Calculations on a Zn atom (bonded to 4 O; 3.23 Å from the defect) at interstitial H (charge +1; as a hydroxyl; nearest metals Zn at 2.5 Å, Zn at 2.5 Å, In at 2.6 Å, Zn at 2.7 Å and Ga at 3.1 Å) in amorphous InGaZnO4 with DFT-r2SCAN (remark: not checked against measurements; a learned potential made the glass; includes a lasting rearrangement of the glass; without the cell's charged background, about 0.2 eV higher per unit of positive charge; with the core hole its sign may differ) yield a ΔE_B(Zn 1s, initial state) with respect to the pristine-film Zn average of -0.08 eV and an initial-state Zn 1s core-level shift (CLS) from the same atom's binding energy in the pristine structure of -0.09 eV.